{"compound": "LaYAsSb", "space_group": "R3m", "system": "neutral Sb-site vacancy, 28 atoms per supercell, pure elements as reference", "method": "r2SCAN meta-GGA", "formation energy [eV]": 3.21}
{"compound": "Ta2NbAl9", "space_group": "I4/mmm", "system": "neutral Nb vacancy, 48-atom cell, from the pure elements", "method": "HSE06 hybrid DFT", "remark": "doubtful: it includes the strain energy of another functional's geometry", "formation energy [eV]": 3.06}